DFT results

compound, space group, method, remark, ΔH_f [eV per atom], expt.
TaTlF8, Amm2, HSE06, -, -2.69, -
VHfSi, P4/nmm, r²SCAN, -, -0.78, -
W2NbSe6, Cm, r2SCAN+rVV10, -, -0.73, -
Al6NiTi, C2, PBEsol, -, -0.30, -
UCs2Cl6, P-3m1, PET-OMat-S (machine-learned potential), -, -2.14, "formation enthalpy = -476.7 kcal/mol (298 K, solution calorimetry)"
VCu3, P63/mmc, SevenNet-0 (machine-learned potential), -, 0.04, -
TiZr3S4Se4, P3m1, rev-vdW-DF2, -, -1.47, -
Hf4InGaN2, P-6m2, HSE06, doubtful: it includes the strain energy of another functional's geometry, -1.19, -
Mn5Ru, P-62m, r²SCAN, -, 0.45, -
C18H10Cl2P2O4, P2_1/c, HSE06+D3(BJ), -, -0.12, -
U3Si2Ge2, I4/mmm, MACE-MPA-0 (machine-learned potential), -, -0.10, -
ZrNa2Cs2Se4, C222, r²SCAN, -, -1.49, -